First-principles data

| Crystal | Space group | System | Theory | Remark | Result |
|---|---|---|---|---|---|
| PtGe | P2₁3 | - | DFT-PBE | - | frequency of the lowest Γ-point optical mode (negative values denote imaginary frequencies) 39.55 cm⁻¹ |
| half-Heusler YPdBi | - | +1% strain applied along the [110] axis | PET-MAD-S 1.6 (machine-learned potential) | - | frequency of the lowest Γ-point optical mode (negative values denote imaginary frequencies) 123.5 cm⁻¹ |
| PbHg₆Te₇ | R3m | - | DFT-PBE | - | crystal density 7.107 g/cc; mean nearest-neighbour distance 2.901 Å; cell parameter a 4.721 Å; c-axis lattice parameter 83.67 Å; average Te-site bond length (first coordination sphere) 2.912 Å |
| CoPt₂Ni | P3m1 | - | PET-OMat-S (machine-learned potential) | without LO-TO splitting | highest-frequency Γ mode without LO–TO splitting 279 cm⁻¹ |